First-principles data

1. AlAsO4 in C222_1, #20, -2% biaxial strain parallel to (001): HSE06 hybrid DFT distance from O to its farthest first-shell neighbor 1.746 Å
2. C6H15Cl3CuN2O in Pna2_1, #33, under an applied pressure of 0.5 GPa: rVV10 distance from O to its farthest first-shell neighbor 1.001 Å, volume change -2.486 %